First-principles data

crystal; space group; system; theory; DOS within ~0.4 eV of EF [states/eV per atom]; near-EF spin polarization [%]; total magnetization of the cell [μ_B]; largest local magnetic moment (spin contribution) [μ_B]
V₅S₈; C2/m, No. 12; Cu_V (site 1 of 3), on 1 of 10 sublattice sites; HSEsol; 0.085; 30.11; 10; 1.866